Calculated properties

Compound & Symmetry & Functional & Result \\
\hline
CaLa2GeCl4 & R-3m, rhombohedral & r2SCAN+rVV10 with independent particles and G0W0's gap, at 1064 nm & birefringence at 1064 nm (if below the direct band gap) 0.612; n at 1064 nm (for ħω < direct E_g) 3.02 \\
ordered Ba1.5Sr0.5NF & Cm, monoclinic & r2SCAN meta-GGA & mass density 5.37 g cm⁻³; signed distance to the hull of all other phases (positive above) 4 meV per atom; cohesive energy 4.39 eV/atom \\
intermetallic MgIr2 & P6_3/mmc, hexagonal & PBEsol, Reuss's bound at 300 K & B_R (300 K, PBEsol) 210.1 GPa \\
AlI2Br & Cmc21 & r2SCAN+rVV10 & highest Γ-point phonon frequency without LO–TO splitting 410 cm^-1; Raman shift of the strongest line from 120 to 400 cm⁻¹ 155 cm^-1; differential Raman cross-section per unit volume of the most intense peak between 120 and 400 cm⁻¹ 433.9 10⁻⁹ per cm and steradian; total Raman scattering efficiency in the 120–400 cm⁻¹ range (excluding LO modes) 504.3 10⁻⁹ per cm and steradian; peak area of the strongest Raman mode in the 120–400 cm⁻¹ region normalized to the area of the entire spectrum 42 % \\